Computed values

| crystal | system | theory | remark | result |
|---|---|---|---|---|
| uncovered (110) face of molybdenum | O atom (bonded to H, and to 3 Mo of the surface) of intact adsorbed OH, coverage 0.89 × 10¹⁴ cm⁻² | PBEsol ΔSCF on r2SCAN+rVV10 geometries | - | O 1s core-level binding energy relative to E$_{F}$ (calibrated against one experimental peak) 532.51 eV |
| (101) surface of α-cristobalite SiO$_{2}$ with a single-silanol density of 4.9 nm⁻² | surface O atom (bonded to Si, and to Al of the adsorbate; 0.3 Å below the adsorbate-free surface's top heavy atom) beside the adsorbed product of the step O-AlMe(OiPr)* + H → O-AlMe(OCMe2)* + H2 (earlier: AlMe2(OiPr) monomer binds at O-H and loses Me as CH4), coverage 0.61 × 10¹⁴ cm⁻² | PBEsol ΔSCF on r2SCAN+rVV10 geometries | its lab check passed, but had no case like this; the product may have lower forms | O 1s XPS binding energy referred to the vacuum level of the surface before adsorption and calibrated to a single measured peak 536.77 eV; ΔE$_{B}$(O 1s) relative to the substrate line -1.17 eV |
| Al$_{2}$O$_{3}$(0001) (α phase, clean surface) | O atom (in C2F3O2; bonded to C, and to Al of the surface) of reacted CF3COOH (split into C2F3O2 (on Al) and H (on O)), coverage 0.73 × 10¹⁴ cm⁻² | PBEsol ΔSCF on r2SCAN+rVV10 geometries | its lab check passed, but had no case like this; other products may be lower | O 1s XPS binding energy referred to the vacuum level of the surface before adsorption and calibrated to a single measured peak 537.72 eV; ΔE$_{B}$(O 1s) relative to the substrate line 2.26 eV |
| OH-terminated m-HfO$_{2}$(001) (7.6 bridging OH nm⁻²) | surface O atom (bonded to H and 2 Hf, and to Hf of the adsorbate; 0.1 Å above the adsorbate-free surface's top heavy atom) beside the adsorbed product of the step O-H* + Hf(NMe2)4 → O-Hf(NMe2)3* + HNMe2, coverage 0.95 × 10¹⁴ cm⁻² | HSE06 ΔSCF on r2SCAN+rVV10 geometries | its lab check passed, but had no case like this; the product may have lower forms | O 1s XPS binding energy referred to the vacuum level of the surface before adsorption and calibrated to a single measured peak 537.19 eV; ΔE$_{B}$(O 1s) relative to the substrate line 1.88 eV |
| amorphous InGaZnO$_{4}$ surface at a coverage of 6.9 OH per nm² | surface O atom (bonded to Ga and In, and to C of the adsorbate; 2.6 Å below the adsorbate-free surface's top heavy atom) beside intact adsorbed CO, coverage 0.86 × 10¹⁴ cm⁻² | r2SCAN ΔSCF on r2SCAN+rVV10 geometries | its lab check passed, but had no case like this; one small patch, and a learned potential made the glass; the surface is metastable, as it has a lower form; at best metastable, as a reacted form is lower; a bond of the surface opens | O 1s XPS binding energy referred to the vacuum level of the surface before adsorption and calibrated to a single measured peak 536.65 eV; ΔE$_{B}$(O 1s) relative to the substrate line 2.10 eV; O 1s initial-state shift vs. the substrate line 1.43 eV; final-state component of the O 1s CLS (referenced to the substrate line) 0.67 eV |
| hydroxylated monoclinic ZrO2(-111), with 4.5 bridging OH per nm² | O atom (in CH3O3S; bonded to S; accepting an H bond from O) of reacted MeSO3H (split into CH3O3S (on Zr) and H (on O)), coverage 0.75 per nm² | PBEsol ΔSCF on r2SCAN+rVV10 geometries | its lab check passed, but had no case like this; other products may be lower | O 1s XPS binding energy referred to the vacuum level of the surface before adsorption and calibrated to a single measured peak 537.04 eV; ΔE$_{B}$(O 1s) relative to the substrate line 2.21 eV |
| p(2×2)-O/Ir(111) (0.25 ML, fcc hollow) | surface O atom (bonded to 3 Ir, and to Hf of the adsorbate; 0.1 Å above the adsorbate-free surface's top heavy atom) beside intact adsorbed HfCl4, coverage 0.98 × 10¹⁴ cm⁻² | r2SCAN ΔSCF on r2SCAN+rVV10 geometries | its lab check passed, but had no case like this | O 1s core-level binding energy relative to E$_{F}$ (calibrated against one experimental peak) 530.45 eV |
| distorted form of the adsorbate-free c-TaN(100) surface | O atom (bonded to C, and to Ta of the surface; accepting an H bond from O) of intact adsorbed acetylacetone (enol), coverage 0.65 × 10¹⁴ cm⁻² | r2SCAN ΔSCF on r2SCAN+rVV10 geometries | its lab check passed, but had no case like this; the thin slab distorts; the surface is metastable, as it has a lower form; the slab is probably too thin, so it may be 0.4 eV off; at best metastable, as a reacted form is lower | O 1s core-level binding energy relative to E$_{F}$ (calibrated against one experimental peak) 531.80 eV |